Simulation summary

1. Mn3RhTe8 (#166): r2SCAN+rVV10 magnetisation μ0M 0.32 T, spin polarization P at the Fermi energy 45 %
2. Cs2EuI2Cl2 (#139): r2SCAN+rVV10 magnetisation μ0M 0.27 T
3. Ni3Cr2Sb(PO4)6 (R3): r2SCAN+U magnetisation μ0M 0.30 T, spin polarization P at the Fermi energy 99 %
4. Rb2Ce2MnSe6 (C2/m): r2SCAN+rVV10 magnetisation μ0M 0.17 T
5. MnGeTe3 (#148): r2SCAN+rVV10 magnetisation μ0M 0.33 T, spin polarization P at the Fermi energy 100 %
6. Ba4SrPu3O12 (#229): r2SCAN magnetisation μ0M 0.34 T, spin polarization P at the Fermi energy 100 %
7. Ba2Sr3Ag2 (#12): r2SCAN magnetisation μ0M 0.018 T, spin polarization P at the Fermi energy -20 %
8. Cs2Pa2USe6 (#12): r2SCAN+rVV10 magnetisation μ0M 0.18 T, spin polarization P at the Fermi energy 100 %
9. Ce6US12 (#148): r2SCAN+rVV10 magnetisation μ0M 0.14 T, spin polarization P at the Fermi energy 100 %
10. AuCr2S4 (#227): r2SCAN magnetisation μ0M 0.47 T, spin polarization P at the Fermi energy 60 %
11. TaNb2Te4S2 (#156): r2SCAN+rVV10 magnetisation μ0M 0.033 T, spin polarization P at the Fermi energy -38 %
12. Am6MoO12 (R-3): r2SCAN magnetisation μ0M 1.52 T, spin polarization P at the Fermi energy 100 %
13. C20H32CoN6O12 (#2): r2SCAN+rVV10 magnetisation μ0M 0.055 T
14. CaMnFeP2 (#119): r2SCAN magnetisation μ0M 0.14 T, spin polarization P at the Fermi energy 66 %
15. Cu3SnF8 (#21): r2SCAN+U magnetisation μ0M 0.066 T, spin polarization P at the Fermi energy -100 %
16. MgNi2O4 (Cm): r2SCAN+U magnetisation μ0M 0.22 T
17. Li2SrPaCl8 (Cmmm): r2SCAN+rVV10 magnetisation μ0M 0.036 T
18. FeCoIr (#107): r2SCAN magnetisation μ0M 1.81 T, spin polarization P at the Fermi energy -40 %
19. CeMoO4Br (Pc): r2SCAN+U magnetisation μ0M 0.10 T
20. BaCrF4 (#12): r2SCAN+U magnetisation μ0M 0.44 T
21. KCoTeO6 (#149): r2SCAN+U magnetisation μ0M 0.18 T
22. Rh(Se2O5)(SeO4) (#9): r2SCAN magnetisation μ0M 0.064 T
23. CaNiIrGe2 (I-4m2): r2SCAN magnetisation μ0M 0.066 T, spin polarization P at the Fermi energy 20 %
24. Ba12AgAu6 (#204): r2SCAN magnetisation μ0M 0.009 T, spin polarization P at the Fermi energy 8 %
25. Hf3CoAl3Si2 (#189): r2SCAN magnetisation μ0M 0.11 T, spin polarization P at the Fermi energy 1 %
26. LaCeI5 (#11): r2SCAN+rVV10 magnetisation μ0M 0.083 T
27. C36 TiCo2 (#194): r2SCAN magnetisation μ0M 0.62 T, spin polarization P at the Fermi energy -38 %
28. Fe3Pd3Pt2 (Cmmm): r2SCAN magnetisation μ0M 1.22 T, spin polarization P at the Fermi energy -45 %
29. Mg2MnNi2 (#71): r2SCAN magnetisation μ0M 0.64 T, spin polarization P at the Fermi energy -2 %
30. K4PaNp3O12 (R-3): r2SCAN+U magnetisation μ0M 0.22 T
31. Na4Mn3CrS8 (#12): r2SCAN magnetisation μ0M 0.040 T, spin polarization P at the Fermi energy 42 %
32. AmScSb (#129): r2SCAN+rVV10 magnetisation μ0M 1.27 T, spin polarization P at the Fermi energy 68 %